Compound  Case  Theory  Remark  Result
single Cd atom on freestanding 1T-PtS₂ monolayer with one S vacancy in the top S layer  adsorption geometry, approach from the underside  r²SCAN+rVV10  this method missed its lab check  height above the sheet's mid-plane -3.25 Å
one Ca atom on free-standing monolayer GaS with one S vacancy in the upper face  at the transition state for passing through  r²SCAN+rVV10  -  height above the sheet's mid-plane 0.57 Å; Bader charge of Ca 1.37 e; Hirshfeld moment of Ca 0.00 μB; net spin moment 0.0 μB; shortest Ca-S distance 2.66 Å; shortest Ca-Ga distance 2.76 Å